Calculations on Fe2InTaO6 (iron indium tantalum oxide) in R3 with PBEsol (remark: doubtful: differences from other cells or methods may come from unequal k-meshes, smearings or other settings) yield a maximum atom-resolved spin moment of 3.308 μB. In experiments on NaCrSe2 (R-3m) at ambient pressure, the ordered moment is 2.3 μB (for Cr, neutron diffraction). Calculations on NaCrSe2 (sodium chromium selenide) in P-3m1 (P = 1.5 GPa) with r2SCAN+SOC yield a maximum atom-resolved spin moment of 3.113 μB and a largest orbital moment magnitude on any atom of 0.004 μB. Calculations on C10H8Cl2CuI2N2 in P-1 (uniaxial [100] strain of +1.5%, laterally clamped) with HSE06+D3(BJ) yield a maximum atom-resolved spin moment of 0.670 μB. Calculations on Mg3MnO4 (magnesium manganese oxide) in Pmmm ((010)-plane biaxial strain: +1.6%, cell clamped out of plane) with HSE06 yield a maximum atom-resolved spin moment of 4.357 μB. With HSE06, we obtain for Ti4FeAl2O (titanium iron aluminum oxide) in P-3m1 (remark: doubtful: a missing or small moment may come from starting with too little spin, or none) a maximum atom-resolved spin moment of 0.009 μB. Calculations on FeSbO4 in I41md (spins ferromagnetic) with mBEEF yield a maximum atom-resolved spin moment of 2.800 μB. With TASK, we obtain for VW3S3Se5 in P3m1 a maximum atom-resolved spin moment of 1.308 μB. With r2SCAN+rVV10, we obtain for Ca2MnBr6 in R-3 a maximum atom-resolved spin moment of 4.520 μB. With HSE06, we obtain for Ca2Cr2O5 (calcium chromium oxide) in P4/mmm (remark: not the ground state) a maximum atom-resolved spin moment of 2.453 μB. With PBEsol+U, we obtain for plutonium(III) fluoride in P6_3/mmc (+2.4% [11-20] uniaxial strain) a maximum atom-resolved spin moment of 4.408 μB. With PBE+U, we obtain for Gd2Ru4Ge5 in Cmcm a maximum atom-resolved spin moment of 6.920 μB. With HSE06, we obtain for manganese(II) molybdate in C2/c (remark: not the ground state) a maximum atom-resolved spin moment of 4.319 μB.